First-principles data

With r2SCAN, from the optical spectrum, we obtain for Hg₂InMg₂ (I4mm, tetragonal) a Drude plasma frequency of 8.21 eV.

With PBEsol, from the optical spectrum, we obtain for NaTiTaS4 (P2/m) (wavelength: 633, thickness: 10) a Drude plasma frequency of 3.72 eV.

With r2SCAN+D4, from the optical spectrum, we obtain for Zr2Se3 (R-3m) a Drude plasma frequency of 2.75 eV.

Calculations on tungsten(IV) oxydichloride (C2/m, monoclinic) with r2SCAN+rVV10, from the optical spectrum yield a Drude plasma frequency of 3.63 eV.

Calculations on Ga₂GeMg₆ (P-62m, hexagonal) with r2SCAN, from the optical spectrum yield a Drude plasma frequency of 4.79 eV.

Calculations on In6PbTe2 (I4mm) with r2SCAN, from the optical spectrum yield a Drude plasma frequency of 4.58 eV.

With r2SCAN, from the optical spectrum, we obtain for BiPt₂Sb (P-6m2, hexagonal) a Drude plasma frequency of 6.83 eV.

With r2SCAN+rVV10, from the optical spectrum, we obtain for Cl₃Cs₄Te₂ (P4/mmm, tetragonal) a Drude plasma frequency of 3.94 eV.

With r2SCAN, from the optical spectrum, we obtain for Te₄Th (I4/mmm, tetragonal) a Drude plasma frequency of 5.95 eV.

With PBEsol, from the optical spectrum, we obtain for Nb₂O₅Sr (I4₁/amd, tetragonal) (wavelength: 633, thickness: 10) a Drude plasma frequency of 4.34 eV.

With r2SCAN+rVV10, from the optical spectrum, we obtain for Cl₂PbZr (P-3m1, trigonal) a Drude plasma frequency of 4.93 eV.

With PBEsol, from the optical spectrum, we obtain for CaGaSi (P-6m2) (wavelength: 555, thickness: 10) a Drude plasma frequency of 4.55 eV.